Computed values

| Formula | Space group | System | Theory | Remark | Result |
|---|---|---|---|---|---|
| Ruddlesden-Popper Sr3Fe2O6 | - | - | hybrid DFT (HSE06) | not the ground state; doubtful | computed band gap 1.26 eV |
| BaTa2F6 | P-31m | - | SevenNet-l3i5 (machine-learned potential) | - | bulk modulus 93 GPa |
| AlO | I4/mmm | - | DFT-PBEsol | - | volume 12.8 Å³ per atom |
| Ag2TeI4 | I4/m | under biaxial strain of +0.8% in the (100) plane | DFT-PBEsol | - | lowest optical phonon at the zone centre (negative if imaginary) 33.57 cm⁻¹ |